Simulation summary

| compound | system | theory | remark | log10(r/s⁻¹) per free site from the gas at 1 Torr and 100 °C | log10(r/s⁻¹) per free site from the gas at 1 Torr and 200 °C | log10(r/s⁻¹) per free site from the gas at 1 Torr and 300 °C | log10(r/s⁻¹) per free site from the gas at 1 Torr and 400 °C | log_10 k(100 °C) for barrier crossing by the adsorbed reactant (k in s⁻¹) | log_10 k(200 °C) for barrier crossing by the adsorbed reactant (k in s⁻¹) |
|---|---|---|---|---|---|---|---|---|---|
| α-cristobalite SiO2(101) surface with 4.9 single silanol groups/nm² | reaction O-SiH(NMe2)2* + NH3 → O-Si(NH2)(NMe2)2* + H2 (co-reactant's ligand exchange; following O-H* + SiH(NMe2)3 → O-SiH(NMe2)2* + HNMe2; the grafted Si is bonded to one O of the surface), computational cell spanning 1.63 nm^2 | transition-state theory on RPBE//r2SCAN+rVV10 | r2SCAN+rVV10 missed its lab check on barriers; a higher saddle may lie on the way | -18.5 | -14.3 | -11.6 | -9.6 | -12.1 | -7.2 |